| Crystal | Symmetry | Case | Functional | Volume [Å³/atom] |
|---|---|---|---|---|
| monoclinic AlGa$_5$N$_6$ | Cm, no. 8 | (001) plane strained biaxially by -1.2% | GGA-PBEsol | 11.0 |